Calculated properties

We ran revTPSS on the (100) surface of HfSiO4 [P-421m] (4.5 Å film) (remark: doubtful: it includes the strain energy of another functional's geometry) and found that its surface energy is 0.4 J/m².

When the (001) facet of TiTa<sub>2</sub>N<sub>3</sub> [#139] (film thickness 6.5 Å) is calculated with DFT-r2SCAN (remark: doubtful: it includes the strain energy of another functional's geometry), the surface energy is 1.2 J/m².

We ran SevenNet-0 (machine-learned potential) on the (11-20) facet of TiNbCN [#160] (film thickness 9.2 Å) and found that its surface energy is 2.4 J/m².

When the (110) facet of AgSe [#216] (film thickness 8.3 Å) is calculated with CHGNet 0.3.0 (machine-learned potential), the surface energy is 0.1 J/m².

When the (010) facet of Sc<sub>2</sub>Pt<sub>3</sub>Si<sub>2</sub> [#55] (film thickness 4.3 Å) is calculated with DFT-PBEsol, the surface energy is 2.0 J/m².

When the (110) facet of InP (film thickness 16.6 Å) is calculated with DFT-PBEsol, the surface energy is 0.7 J/m². In the lab, the (110) surface of InP (F-43m) shows a surface energy of 0.86 J/m² (single crystal, (110) face, indentation bend fracture).

We ran PET-OMat-S+D3(BJ) (machine-learned potential) on the (0001) facet of α-quartz GeO<sub>2</sub> [#152] (film thickness 9.4 Å) and found that its surface energy is 1.2 J/m².

We ran EAM (force field) on the (10-10) facet of W<sub>2</sub>Mo [#164] (film thickness 7.7 Å) and found that its surface energy is 3.0 J/m².

We ran DFT-r2SCAN on the (11-20) facet of TaVN<sub>2</sub> [#187] (film thickness 8.5 Å) (remark: doubtful: it includes the strain energy of another functional's geometry) and found that its surface energy is 3.1 J/m².

We ran DFT-r2SCAN on the (010) facet of MoGeSi [#43] (film thickness 8.8 Å) and found that its surface energy is 1.5 J/m².

When the (10-11) facet of Fe<sub>2</sub>Ni [#164] (film thickness 7.9 Å) is calculated with MACE-MPA-0 (machine-learned potential), the surface energy is 2.4 J/m².

We ran EAM (force field) on the (110) facet of B2 TaW (film thickness 13.8 Å) and found that its surface energy is 2.2 J/m².